DFT results

compound; symmetry; method; remark; result
weberite-type Pr3NbO7; -; HSE06; 4f levels left out; calculated smallest valence-to-conduction band separation at the same k-point 4.32 eV
C30H14CuF8O4; P-1; HSE06; -; calculated smallest valence-to-conduction band separation at the same k-point 3.77 eV
Ba2BiSnTe5; Cmc21; r2SCAN+rVV10; -; Te-5p N(E_F) per eV per Te atom 0.20
CuMgP2O7; C2; HSE06; -; calculated smallest valence-to-conduction band separation at the same k-point 4.04 eV